Calculated properties

According to r²SCAN, Cs₂GaLi₃O₄ (#72) has a rigidity modulus of 27.9 GPa, a Young's modulus E of 70.8 GPa, a Poisson's coefficient ν of 0.27, a ρ of 4.70 g cm⁻³, a bulk modulus (K) of 50.6 GPa and a universal anisotropy index (5G_V/GR + KV/KR − 6) of 2.3.
At the r²SCAN+rVV10 level, IrSnTe₄ (#12) shows a rigidity modulus of 22.4 GPa, a Young's modulus E of 58.5 GPa, a Poisson's coefficient ν of 0.30, a ρ of 8.18 g cm⁻³, a bulk modulus (K) of 43.9 GPa and a universal anisotropy index (5G_V/GR + KV/KR − 6) of 3.0.
At the r²SCAN+U level, K₂VF₅·H₂O (#15) shows a ρ of 2.69 g cm⁻³.
According to r²SCAN, Sr3Ga2Sn3 (Cmcm) has a mean atoms-in-molecules (AIM) charge on Sr of 1.32 e, a mean atoms-in-molecules (AIM) charge on Ga of -0.47 e and a mean atoms-in-molecules (AIM) charge on Sn of -1.01 e.
According to r²SCAN shifted to the HSE06 gap, AgO₆UV (#14) has a long-wavelength refractive index of 2.11, an ε∞ of 4.47, an optical constant n at 589 nm of 2.20, an optical anisotropy Δn in the long-wavelength limit of 0.143, a double refraction for 589 nm light of 0.153 and a constringence of 17.
At the r²SCAN level, FeCo7Ni4 (P-1) shows a magnetisation μ0M of 1.69 T and a spin polarization ratio at the Fermi level of -62 %.
At the r²SCAN level, AgGaZn (#107) shows an ε″ (interband, 0.5 eV) of 56, an ε″ (interband, 0.75 eV) of 57, an ε″ (interband, 1 eV) of 46, an ε″ (interband, 1.25 eV) of 36, an ε″ (interband, 1.5 eV) of 25 and an ε″ (interband, 2 eV) of 21.
According to r²SCAN, Mo₈Ta₃V (#71) has an ε″ (interband, 3 eV) of 22 and an ε″ (interband, 5 eV) of 20.
According to r²SCAN, Co₂Hf₃Sc₂ (#12) has a dNN(Hf–Co) of 2.58 Å and a dNN(Sc–Co) of 2.67 Å.
According to r²SCAN, Ge₂ScZr₂ (#127) has a Re(ε) at 633 nm of 8.0 and an imaginary part of the dielectric function at 633 nm of 17.
According to HSE, Cd₃F₈Zn (#221) has a calculated Eg^dir of 5.37 eV and a calculated Eg^SOC of 5.24 eV.
At the r²SCAN level, Au₄Zn₃ (#148) shows a spectral reflectance R(λ) at 450 nm of 63 %, a spectral reflectance R(λ) at 550 nm of 64 %, a spectral reflectance R(λ) at 633 nm of 79 % and a spectral reflectance R(λ) at 650 nm of 82 %.
According to r²SCAN, Ga₅In₂Mg₄ (#10) has a 5s-projected electron count per In site in the occupied bands of 1.3, an In 5s-band center vs. EF (occupied states) of -5.16 eV, a 5p-projected electron count per In site in the occupied bands of 2.2, an In 5p-band center vs. EF (occupied states) of -3.19 eV, a 4s-projected electron count per Ga site in the occupied bands of 1.4 and a Ga 4s-band center vs. EF (occupied states) of -5.97 eV.
At the r²SCAN level, PtSnY₂ (#11) shows a mean atoms-in-molecules (AIM) charge on Y of 1.71 e, a mean atoms-in-molecules (AIM) charge on Pt of -2.06 e and a mean atoms-in-molecules (AIM) charge on Sn of -1.35 e.
According to r²SCAN+rVV10, La₃NZn (#62) has an incompressibility of 66 GPa.
At the r²SCAN level, Sr2LaNi4Ga2 (C2/m) shows a zz component of the Sr electric-field-gradient tensor in its principal axis system of 2.88 ×10²¹ V/m², a quadrupole asymmetry parameter for strontium of 0.80, a magnitude of e²qQ/h at the Sr site of 21.3 MHz, a Sr NQR frequency ν_NQR (highest line) of 3.35 MHz, a zz component of the La electric-field-gradient tensor in its principal axis system of -16.8 ×10²¹ V/m² and a quadrupole asymmetry parameter for lanthanum of 0.36.
According to r²SCAN, MgCdTi2O6 (R3) has an E(VB) − E(VB−1) of 0.03 eV.
At the r²SCAN level, K2IrF6 (P-3m1) shows an electron effective mass of 44.00 mₑ.
At the r²SCAN+rVV10 level, C2H10K4N2OPbSe4 (P-1) shows a zz component of the Pb electric-field-gradient tensor in its principal axis system of -4.63 ×10²¹ V/m², a quadrupole asymmetry parameter for lead of 0.57, a zz component of the O electric-field-gradient tensor in its principal axis system of -12.5 ×10²¹ V/m², a quadrupole asymmetry parameter for oxygen of 0.87, a magnitude of e²qQ/h at the O site of 7.75 MHz and an O NQR frequency ν_NQR (highest line) of 2.09 MHz.
According to r²SCAN+rVV10, As₂Ca₂Sb (#127) has a cell volume per atom of 24.6 Å³ per atom.
According to r²SCAN, CaGa₃Ge (#8) has a bare Drude plasma energy of 4.65 eV, a lowest principal unscreened plasma frequency of 3.06 eV, a lowest bulk plasmon energy of 13.37 eV, a solar absorptance αs (opaque) of 40 %, a fraction of daylight transmitted by a 10-nm-thick film of 14 % and a hyperbolic bandwidth of 0.04 eV.
At the r²SCAN+U level, O₃TlU (#221) shows a 5f-projected electron count per U site in the occupied bands of 2.5, a normalized first moment of the occupied U 5f projected density of states about the VBM of -1.56 eV, a 2p-projected electron count per O site in the occupied bands of 4.6 and a normalized first moment of the occupied O 2p projected density of states about the VBM of -2.74 eV.
At the r²SCAN+rVV10 level, Mg2ZrN2 (P-3m1) shows a formation energy from the elements of -1.24 eV per atom.
According to r²SCAN+rVV10, BiCs₃F (#14) has an E_above_hull of 61 meV atom⁻¹, a crystal binding energy relative to isolated atoms of 2.60 eV per atom, a ρ of 5.01 g cm⁻³ and a ΔHf (incl. SOC) of -1.443 eV per atom.